Crystal & Symmetry & Case & Method & Remark & Result \\
\hline
clean Ru(0001) surface & - & (diisopropylamino)silane adsorbed on a full inhibitor layer of butanethiol (bound by BuSH → C4H9S* + ½ H2; 5.7 per nm²), less one molecule per cell,, supercell area of 1.57 nm² & transition-state theory on r²SCAN+rVV10 & not checked against measurements; with estimated vibrations & common logarithm of k$_{des}$ in s⁻¹ for the molecularly adsorbed species leaving intact at 150 °C 12.6 \\
silicon & Fd$\bar{3}$m & Rh_Si at the 30° Shockley partial, Burgers vector 1/6⟨112⟩, line along ⟨110⟩, glide plane (111), core structure: glide set, with its core atoms paired along the line, one defect per 15.4 Å of line & DFT-r2SCAN & this method missed its lab check & defect–dislocation interaction energy, attraction counted as positive, Fermi energy 0.14 eV above the valence band edge 0.28 eV; defect–dislocation interaction energy, attraction counted as positive, Fermi energy 0.73 eV above the valence band edge 1.04 eV \\
In$_{2}$O$_{3}$ in the amorphous phase & - & O atom (bonded to 3 In; 3.70 Å from the defect) at an O vacancy (charge 0; the missing O was bonded to 3 In; nearest metals In at 1.9 Å, In at 2.4 Å, In at 3.1 Å, In at 3.7 Å and In at 3.8 Å) & LAK on r²SCAN geometries & such values missed their lab check; a learned potential made the glass; the structure isn't a minimum in HSE06; it may ionize in a larger cell; includes a lasting rearrangement of the glass & ¹⁷O C_Q -4.33 MHz \\
a free-standing (111) film of 5 cation layers cut from polar orthorhombic (Pca21) Hf0.5Zr0.5O2 & - & polar axis c, Hf and Zr in alternate planes, with 1 H2O taken up on each face per 45 Å² cell & one-shot HSE06 on r²SCAN+rVV10 orbitals and geometries & the same calculation in r2SCAN+rVV10 missed its lab check; includes the effect of the field from its faces' net charge & integral adsorption energy per H$_{2}$O, starting from the uncovered film (negative for exothermic uptake) -1.453 eV \\
gas-phase reaction GeH3 → GeH2 + H & - & - & PBE0-D3(BJ) & - & bond dissociation enthalpy (BDE) at 298 K 245.2 kJ mol⁻¹; ΔrS(298 K, 1 bar) 105 J/(mol K) \\
amorphous indium gallium oxide with an atomic In:Ga ratio of 1:2 & - & O atom (bonded to 3 Ga; 3.81 Å from the defect) (the lower in coupling of 2 such) at an O vacancy holding two H (charge 0; as two H on metals; the missing O was bonded to 4 Ga; nearest metals Ga at 1.6 Å, Ga at 2.1 Å, Ga at 2.3 Å, Ga at 2.3 Å and Ga at 3.2 Å) & DFT-r2SCAN & such values missed their lab check; a learned potential made the glass & ¹⁷O C_Q 5.45 MHz; quadrupolar asymmetry parameter η$_{Q}$ 0.67 \\
reaction Ti(N(CH3)2)(NH2)(Cp)* + H* → Ti(NH2)(Cp)* + HN(CH3)2* on N/Ti-terminated TiN(100) & - & - & harmonic transition-state theory on r²SCAN+rVV10//rev-vdW-DF2 & the same calculation in rev-vdW-DF2 missed its lab check on barriers; the saddle is only one stage's, and another may be higher; DFT didn't follow the whole path & log10(k$_{f}$/s⁻¹) at 200 °C, per site at unit coverages -3.7; log10(k$_{f}$/s⁻¹) at 300 °C, per site at unit coverages -0.8; log10(k$_{f}$/s⁻¹) at 400 °C, per site at unit coverages 1.2; 300 °C reverse rate constant per site at unit coverages, log10(k/s⁻¹) 3.7 \\
wurtzite-type AlN with gadolinium substituted on 33.3% of the cation sites & - & (0001) thin film under 0% biaxial strain, one quasirandom Al$_{32}$Gd$_{16}$N$_{48}$ supercell & DFT (LDA) & the same calculation in r2SCAN+rVV10 missed its lab check & k$_{t}$^2 12.2 % \\
SrTiO$_{3}$ perovskite with 2 Y on Sr sites and 1 strontium vacancy per 4 f.u. & - & min-energy config. found, stress = 0, SG Pm & r²SCAN+rVV10 & not checked against measurements & ECoN(Sr) 8.7; maximum displacement d$_{max}$ of Sr from its ideal site 0.10 Å; ⟨Ti–X⟩ bond length 1.939 Å; d$_{min}$ of Ti bonds 1.809 Å; ECoN(Ti) 5.5; maximum displacement d$_{max}$ of Ti from its ideal site 0.17 Å \\
Co substituting for Al at the Σ3 (112)[1$\bar{1}$0] symmetric tilt grain boundary in NiAl with the CsCl structure & - & solute replacing Al at 3.6 Å from the GB plane, coverage of 1 atom per 0.80 nm² & DFT-r2SCAN & not checked against measurements; may not be fully relaxed & E$_{seg}$ vs. substitutional solute in bulk NiAl (E$_{seg}$ < 0: segregation favored) -0.01 eV \\
clean monoclinic ZrO$_{2}$($\bar{1}$11) slab & - & surface Zr atom (bonded to 6 O, and to S of the adsorbate; 1.3 Å below the adsorbate-free surface's top heavy atom) beside reacted H2S (split into SH (on Zr) and H (on O)), 0.75 nm⁻² coverage & PBEsol ΔSCF on r²SCAN+rVV10 geometries & its lab check passed, but had no case like this; other products may be lower; less sure for a transition metal in a compound & ΔBE(Zr 3d5/2) vs. the substrate peak -0.17 eV \\
single Co impurity atom in a borosilicate glass of composition four B to 15 Si & - & charge state +1, averaged over cells & DFT-r2SCAN & the glass is a bond-switching model & Bader net charge q$_{B}$ of Co at the top of the migration barrier 0.82 e; total magnetic moment at the transition state of migration 2 μB; shortest interatomic distance to Co at the migration transition state 2.13 Å; strain energy of the amorphous host at the migration saddle point 0.65 eV \\
reaction cyclo[CCCHCHCHCH]* → CHCHCHCHCC* on Mo/N-terminated β-Mo2N(001) & - & - & optB88-vdW//rev-vdW-DF2 & the same calculation in rev-vdW-DF2 missed its lab check & E$_{TS}$ − E$_{IS}$, with the adsorbed reactant as initial state 1.42 eV \\
gas-phase reaction SnHBr3 → SnBr3 + H & - & - & PBE0-D3(BJ) & - & bond dissociation enthalpy (BDE) at 298 K 264.9 kJ mol⁻¹; ΔrS(298 K, 1 bar) 119 J/(mol K) \\
Pt_5 on monolayer h-BN & - & energetically preferred 3D or upright adsorption geometry & r²SCAN+rVV10 & - & minimum intra-cluster Pt-Pt bond length 2.39 Å; minimum distance to surface N atoms 2.15 Å; Bader charge transfer from the cluster to the support (positive when the cluster loses electrons) -0.13 e; cluster net spin magnetic moment from Hirshfeld analysis 2.0 μB; E$_{adh}$ (vs. isolated cluster at its as-adsorbed geometry, positive if bound) 2.84 eV \\
electron-impact dissociative attachment of CH2=CHCN gas producing CH2CCN + H⁻ & - & parent molecule: acrylonitrile & PBE0-D3(BJ)//ωB97X-D3(BJ) & not checked against measurements & 0 K thermochemical threshold energy 3.68 eV \\
low-cristobalite SiO$_{2}$(101) with 4.9 single silanol groups per square nanometre & - & reaction Mo(CO)6 → Mo(CO)5* + CO (neutral ligand's displacement), surface supercell of 1.63 nm² & r²SCAN+rVV10 & not checked against measurements & transition-state energy relative to the adsorbed state 1.32 eV; TS energy vs. separated reactants 0.76 eV; reverse barrier height with respect to the products in their adsorbed state 0.51 eV; maximum uphill energy along the full pathway through desorption, from any state to any later one 1.32 eV \\
baddeleyite-type hafnium oxide & - & complex of N replacing O and N replacing O ($\mathrm{N_{O}}$–$\mathrm{N_{O}}$), charge +3, spin 1/2, on the O site with 3 Hf at a mean 2.08 Å and the O site with 3 Hf at a mean 2.08 Å, about C1 symmetry, nucleus: Hf with 5 O at 2.00 to 2.11 Å and 2 N at 2.28 to 2.33 Å, 2.28 Å from the atom with the most spin & DD-PBE0 on HSE06 geometries & - & integrated spin magnetization in the atom's Voronoi volume 0.066 electrons \\
reaction NbH2Cp2* → NbHCp2* + H* on Si-terminated NbSi2(10-12) & - & - & harmonic transition-state theory on r²SCAN+rVV10//rev-vdW-DF2 & the same calculation in rev-vdW-DF2 missed its lab check on barriers & log10 of the forward rate coefficient in s⁻¹ at 200 °C 8.5; log10 of the forward rate coefficient in s⁻¹ at 300 °C 9.4; log10 of the forward rate coefficient in s⁻¹ at 400 °C 10.0; 300 °C reverse rate constant per site at unit coverages, log10(k/s⁻¹) 9.0 \\
rhodium aluminide & Pm$\bar{3}$m & (111) surface plane, 15.5 Å thick slab, stepped cut, 4.21 × 7.29 Å surface cell & DFT-r2SCAN & - & work function φ 4.69 eV \\
hydrogenated amorphous silicon nitride (SiN:H) with 20% H (modelled as Si44N62H26) & - & reaction Si-H + H2S → Si-SH + H2 of one molecule with one Si-H bond, at one 1.48 Å bond picked for a low transition state, with the attacked Si bonded to 1 H and 3 N, and the leaving H to 1 Si, in the product & r²SCAN+rVV10 & the glass is a bond-switching model; other bonds change too & atoms-in-molecules (AIM) charge on the Si undergoing attack 2.99 e; q$_{Bader}$(S of the molecule) -0.77 e \\
Mo(110), with half a layer of O in threefold hollows (2×1) & - & S atom (bonded to H and C, and to 2 Mo of the surface) of intact adsorbed EtSH, coverage 0.89 per nm² & r²SCAN on r²SCAN+rVV10 geometries & at best metastable, as a reacted form is lower & ground-state Bader charge of S -0.14 e; Bader charge of S with the core hole (hole charge included) -0.28 e; increase in the adsorbate's Bader electron population with the core hole (an overestimate of the charge transfer) 0.74 \\
clean Cu(111) surface & - & surface Cu atom (bonded to 9 Cu, and to Ru of the adsorbate; level with the adsorbate-free surface's top heavy atom) beside reacted tricarbonyl(1,3-cyclohexadiene)ruthenium (split into C8H8O2Ru (on Cu) and CO (on Cu)), 1.14 nm⁻² coverage & r²SCAN on r²SCAN+rVV10 geometries & other products may be lower & ground-state Bader charge of Cu -0.06 e; Bader charge of Cu with the core hole (hole charge included) 0.44 e \\
TiBr4* + AlCl2* → AlBrCl2* + TiBr3* step on the (110) surface of Al3Ti with Al termination & - & - & harmonic transition-state theory on RPBE//rev-vdW-DF2 & the program warned about an electronic state & log10(k$_{f}$/s⁻¹) at 200 °C, per site at unit coverages 8.6; log10(k$_{f}$/s⁻¹) at 300 °C, per site at unit coverages 9.2; log10(k$_{f}$/s⁻¹) at 400 °C, per site at unit coverages 9.7; 300 °C reverse rate constant per site at unit coverages, log10(k/s⁻¹) 8.7 \\
α-Al2O3 & R-3c & Zn on Al's site, charge +1, spin 1, about C3 symmetry, nucleus: Zn with 6 O at 1.93 to 2.08 Å, part of the defect, 2.08 Å from the atom with the most spin & PBEsol on HSE06 geometries & the isotropic part lacks core polarization & a$_{iso}$(⁶⁷Zn) -27.6 MHz; ⁶⁷Zn anisotropic hyperfine constant b (A∥ = a + 2b) -0.41 MHz \\
the gas-phase dissociation WCl5(NHMe) → WCl4(NHMe) + Cl & - & - & PBE0-D3(BJ)//ωB97X-D3(BJ) & not checked against measurements & bond cleavage energy at 0 K 2.06 eV \\
4H-SiC(0001) with single-bilayer steps and hydrogen passivation everywhere but the reaction site & - & reaction SiH2(g) → SiH2* (addition to dangling bonds; the Si atom bridges the two sites) at an atom of a step's edge and the lower terrace's nearest (bare C and bare Si), surface supercell of 2.62 nm² & RPBE//r²SCAN+rVV10 & not checked against measurements; a structure isn't fully relaxed & E(product) − E(separated reactants) -4.54 eV \\
Si dangling bond with two Si and one O back bonds near the interface of Si(001) with an Al$_{2}$O$_{3}$/SiO$_{2}$ stack & - & 0.6 Å deep in Si, interface 1, top SiO$_{2}$/Si(001) interface & DFT-HSE06 & one site in one model & total spin magnetization in charge state +1 0.00 μB; nearest-neighbor distance of the Si atom, to O, charge state +1 1.593 Å; intrinsic atomic orbital (IAO) partial charge of Si in charge state +1 0.85 e \\
In-Ga-Zn oxide (amorphous, 1:3:6 metal atomic ratio) & - & Zn atom (bonded to 4 O; 2.40 Å from the defect) at an O vacancy (charge +2; the missing O was bonded to 1 Ga and 3 Zn; nearest metals Ga at 2.1 Å, Zn at 2.4 Å, Zn at 2.4 Å, Zn at 2.6 Å and Zn at 2.9 Å) & HSE06 on r²SCAN geometries & such values missed their lab check; a learned potential made the glass; includes a lasting rearrangement of the glass & nuclear quadrupole coupling constant C_Q of ⁶⁷Zn 25.1 MHz \\
HfCl2 adsorbed on Hf/N-terminated HfN(100) & - & - & rev-vdW-DF2 & - & d$_{min}$(Hf–N), adsorbate Hf to surface N 2.08 Å; shortest adsorbate-surface Hf-Hf bond length 3.12 Å; d$_{min}$(Cl–Hf), adsorbate Cl to surface Hf 2.67 Å; Hf–Cl bond distance in the adsorbate 2.45 Å \\
B82-AlZr$_{2}$ & - & - & rev-vdW-DF2 & not checked against measurements & Gibbs free energy of formation at 200 °C (harmonic approximation) -0.345 eV/atom; Gibbs free energy of formation at 300 °C (harmonic approximation) -0.341 eV/atom; Gibbs free energy of formation at 400 °C (harmonic approximation) -0.337 eV/atom \\
layer of NH$_{2}$ adsorbates on the mixed Sc–Si termination of ScSi(010) (axis convention c < a < b) & - & A = 1.16 nm² & rev-vdW-DF2 & the surface itself rearranges; lies above a mixture of thinner and denser layers in rev-vdW-DF2 & surface work function at 11.2 adsorbates/nm² 2.65 eV; mean atoms-in-molecules (Bader) net charge per adsorbate at 11.2 per square nanometre -0.67 e \\